[rev-vdW-DF2] the reaction Ru(acac)(CO)* → Ru(acac)* + CO* on Al/Ru-terminated RuAl(110), acac: acetylacetonate (remark: this method missed its lab check): activation barrier relative to the adsorbed reactant = 0.52 eV
[rev-vdW-DF2] decomposition of N₂O* to N₂* + O* over Rh(111) in the presence of coadsorbed cyclopentadienyl (Cp) at 1.9 nm⁻², slab cell with a surface area of 1.57 nm² (remark: this method missed its lab check on clean surfaces' barriers): activation barrier relative to the adsorbed reactant = 0.07 eV, activation energy of the reverse reaction from the separately adsorbed products = 2.44 eV, ETS − E(gas-phase reactant) = -0.69 eV
[rev-vdW-DF2] N₂H₄(ads) → NH₂NH(ads) + H(ads) on Mo(110) at a N(CH₃)₂ precoverage of 4.5 nm⁻², slab cell with a surface area of 1.12 nm² (remark: this method missed its lab check on clean surfaces' barriers; the layer rearranges into a higher form than its reference, and a lower one may exist): activation barrier relative to the adsorbed reactant = 0.45 eV, activation energy of the reverse reaction from the separately adsorbed products = 1.76 eV, transition-state energy relative to that on the clean surface, both referenced to the gas phase = 0.91 eV
[r2SCAN+rVV10//rev-vdW-DF2] the reaction Ir(C2H4)2(Cp)* → Ir(C2H4)(Cp)* + C2H4* on Ir(111) precovered with 5.0 O per nm², 1.61 nm² cell (remark: the same calculation in rev-vdW-DF2 missed its lab check on clean surfaces' barriers): activation barrier relative to the adsorbed reactant = 1.43 eV
[RPBE//rev-vdW-DF2] the reaction Ni(dmap)2* → Ni(CH3N(CH3)CH2C(CH3)O)(dmap)* + H* on Al/Ni-terminated NiAl(110) precovered with 1.2 dmap per nm², 1.64 nm² cell, dmap: 1-dimethylamino-2-propoxide (remark: the layer has a lower arrangement that the search missed; the search may have missed a lower arrangement of the layer; the reactant is unbound in this method, so this means little): activation barrier relative to the adsorbed reactant = 1.52 eV
[rev-vdW-DF2] reaction Ru(C6H6)(tmm)* → Ru(C6H6)* + tmm* on Ru(0001) precovered with 7.5 CO per nm², 1.59 nm² cell, tmm: trimethylenemethane (remark: this method missed its lab check on clean surfaces' barriers; the path may rise further; only an estimate, as no saddle converged): activation barrier relative to the adsorbed reactant = 4.16 eV, ETS − E(gas-phase reactant) = 2.24 eV
[optB88-vdW//rev-vdW-DF2] the reaction HCHO* → HCO* + H* on Al-terminated Ni2Al3(10-11) (remark: the same calculation in rev-vdW-DF2 missed its lab check; the barrier may be too low, as DFT didn't follow the whole path): activation barrier relative to the adsorbed reactant = 0.88 eV, ETS − E(gas-phase reactant) = -1.81 eV